We ran hybrid DFT (HSE06) on a F–F defect pair (F_O–F_O) in HfZrO4 (space group Pc, No. 7) (polar orthorhombic phase, Hf and Zr in alternate (001) planes, charge -1, spin 1/2, on the O site with 1 Hf and 2 Zr at a mean 2.11 Å and the O site with 1 Hf and 2 Zr at a mean 2.11 Å, about C1 symmetry, nucleus: Zr with 5 O at 2.17 to 2.80 Å and 2 F at 2.20 to 2.32 Å, with the most spin) (remark: hardly checked against measurements for such a metal; this charge is never the stable one; much of the isotropic part may be the PAW potential's error; the isotropic part is numerically unsure by about 3 MHz; the orbital term is left out, and may be large; the isotropic part lacks core polarization) and found that its isotropic component of the ⁹¹Zr hyperfine tensor is 5.17 MHz. When an O atom (bonded to 4 In at 2.10 to 2.44 Å) in indium gallium oxide (amorphous, 3 In per 1 Ga) (undefected host, quenched structure no. 7) is calculated with DFT (r2SCAN) (remark: such values missed their lab check; a learned potential made the glass), the electric quadrupole coupling constant C_Q of the O-17 nucleus is 2.86 MHz and the electric field gradient asymmetry parameter is 0.35.